Simulation summary

Task: estimate the SCAN result for the (10-10) trigonal NbTa₂ surface (P-3m1) (16.1 Å film).
Answer: density of states within about 0.2 eV of the Fermi energy 1.345 states/eV per atom

Task: estimate the r²SCAN result for the (001) orthorhombic InPdSr surface (Pnma) (12.7 Å film).
Answer: density of states within about 0.2 eV of the Fermi energy 0.601 states/eV per atom

Task: estimate the GGA-PBEsol result for the (010) orthorhombic RuMo₂Nb₃ surface (Cmmm) (20.2 Å film).
Answer: density of states within about 0.2 eV of the Fermi energy 0.715 states/eV per atom

Q: What does GGA-PBEsol give for the (100) orthorhombic Zn₂Ag₃Mg₃ surface (Immm) (8.3 Å film) (remark: doubtful)?
A: The density of states within about 0.2 eV of the Fermi energy is 0.238 states/eV per atom.

Task: estimate the r²SCAN result for the (100) surface of EuC2 (I4/mmm) (5.7 Å film).
Answer: density of states within about 0.2 eV of the Fermi energy 0.832 states/eV per atom, degree of spin polarisation around E_F 83.43 % and largest on-site spin moment 6.780 μ_B

Q: What does HISS give for the (100) tetragonal CuBi₂O₄ surface (I4/mmm) (3.9 Å film)?
A: The density of states within about 0.2 eV of the Fermi energy is 0.121 states/eV per atom.

Q: What does DFT-LDA give for the (001) tetragonal Pd₂Ta surface (I4/mmm) (4.2 Å film)?
A: The density of states within about 0.2 eV of the Fermi energy is 1.418 states/eV per atom.

Q: What does r2SCAN+D4 give for the (001) cubic Al surface (P4₁32) (5.2 Å film)?
A: The density of states within about 0.2 eV of the Fermi energy is 0.385 states/eV per atom.

Task: estimate the optPBE-vdW result for the (010) orthorhombic GaY₃Se₂ surface (Immm) (14.4 Å film).
Answer: density of states within about 0.2 eV of the Fermi energy 0.296 states/eV per atom

Task: estimate the AM05 result for the (100) surface of Au3Ag8 (C2/m) (8.7 Å film) (remark: doubtful).
Answer: density of states within about 0.2 eV of the Fermi energy 0.269 states/eV per atom

Q: What does GGA-PBEsol give for the (0001) surface of EuCd2Sb2 (P-3m1) (7.4 Å film) (remark: doubtful)?
A: The density of states within about 0.2 eV of the Fermi energy is 0.406 states/eV per atom.

Task: estimate the GGA-PBEsol result for the (100) surface of CaPd4Bi2 (P42/mnm) (8.0 Å film).
Answer: density of states within about 0.2 eV of the Fermi energy 0.513 states/eV per atom

Q: What does DFT-LDA give for a two-dimensional structure of tetragonal V₂S (P4/nmm) (1 layer)?
A: The density of states within about 0.2 eV of the Fermi energy is 0.846 states/eV per atom.

Task: estimate the r2SCAN+SOC result for SrAu6Si (R-3m).
Answer: density of states within about 0.2 eV of the Fermi energy 0.342 states/eV per atom

Task: estimate the GGA-PBEsol result for the (001) monoclinic Ir₂Y₅ surface (C2/c) (7.1 Å film).
Answer: density of states within about 0.2 eV of the Fermi energy 1.049 states/eV per atom

Task: estimate the GGA-PBEsol result for the (100) tetragonal PdPtZr₆ surface (I4/mmm) (11.7 Å film).
Answer: density of states within about 0.2 eV of the Fermi energy 0.957 states/eV per atom

Task: estimate the r²SCAN result for the (001) surface of TaNbWMo3 (P21/m) (8.5 Å film).
Answer: density of states within about 0.2 eV of the Fermi energy 0.886 states/eV per atom

Task: estimate the GGA-PBEsol result for the (110) cubic InRh₂Mg surface (Fm-3m) (8.9 Å film) (remark: doubtful).
Answer: density of states within about 0.2 eV of the Fermi energy 0.562 states/eV per atom

Task: estimate the GGA-PBEsol result for the (100) surface of SrMg2In6 (Immm) (6.7 Å film) (remark: doubtful: the cells may differ in a second way, such as a distortion that only some of them made, so their differences needn't come from the stated change).
Answer: density of states within about 0.2 eV of the Fermi energy 0.548 states/eV per atom

Q: What does HSE give for the (110) tetragonal Pd₄RhFe₄ surface (I4/mmm) (11.2 Å film)?
A: The density of states within about 0.2 eV of the Fermi energy is 0.323 states/eV per atom, the degree of spin polarisation around E_F is -33.57 % and the largest on-site spin moment is 3.575 μ_B.

Task: estimate the r2SCAN+SOC result for monoclinic Mo₃Ti₄ (Cm).
Answer: density of states within about 0.2 eV of the Fermi energy 1.085 states/eV per atom

Q: What does rVV10 give for a two-dimensional structure of monoclinic NbHf₂Te₆ (C2/m) (1 layer)?
A: The density of states within about 0.2 eV of the Fermi energy is 0.552 states/eV per atom.

Q: What does r²SCAN give for Fe3B2 (P4/mbm)?
A: The density of states within about 0.2 eV of the Fermi energy is 0.395 states/eV per atom, the degree of spin polarisation around E_F is -30.09 % and the largest on-site spin moment is 2.735 μ_B.

Q: What does GGA-PBEsol give for the (100) orthorhombic Zn₂PdCaGe surface (Imm2) (6.2 Å film) (remark: doubtful: the cell's symmetry or starting geometry may have kept it from a lower structure)?
A: The density of states within about 0.2 eV of the Fermi energy is 0.524 states/eV per atom.

Q: What does rev-vdW-DF2 give for the (11-20) surface of Ba3SnN (P63/mmc) (7.6 Å film)?
A: The density of states within about 0.2 eV of the Fermi energy is 0.947 states/eV per atom.

Q: What does r2SCAN+SOC give for Y2PtTe (R3m)?
A: The density of states within about 0.2 eV of the Fermi energy is 0.310 states/eV per atom and the ⟨v_F⟩ is 3.236 10⁵ m/s.

Task: estimate the r²SCAN result for the (010) monoclinic Ga₂Ni₄La₂Ca surface (C2/m) (6.2 Å film).
Answer: density of states within about 0.2 eV of the Fermi energy 0.761 states/eV per atom

Q: What does GGA-PBEsol give for monoclinic Fe₃Si₄ (C2/m)?
A: The density of states within about 0.2 eV of the Fermi energy is 0.836 states/eV per atom, the degree of spin polarisation around E_F is 0.58 %, the VRH shear modulus G is 83.73 GPa, the modulus of elasticity (Hill average) is 218.2 GPa, the largest on-site spin moment is 0.349 μ_B and the VRH Poisson's ratio is 0.303.

Q: What does DFT-LDA give for the (100) tetragonal Mn₂B surface (I4/mcm) (7.5 Å film) (remark: doubtful)?
A: The density of states within about 0.2 eV of the Fermi energy is 0.812 states/eV per atom, the degree of spin polarisation around E_F is -3.93 % and the largest on-site spin moment is 3.268 μ_B.

Q: What does r²SCAN give for the (111) surface of L12 Mn3Sb (Pm-3m) (8.7 Å film)?
A: The density of states within about 0.2 eV of the Fermi energy is 0.744 states/eV per atom, the degree of spin polarisation around E_F is -40.87 % and the largest on-site spin moment is 3.911 μ_B.

Task: estimate the HSE result for tetragonal Ga₄ZnMn₅ (P4/mmm) (remark: doubtful).
Answer: density of states within about 0.2 eV of the Fermi energy 0.339 states/eV per atom

Task: estimate the DFT-LDA result for the (11-20) rhombohedral PdPtSi₄ surface (R-3m) (4.1 Å film).
Answer: density of states within about 0.2 eV of the Fermi energy 0.365 states/eV per atom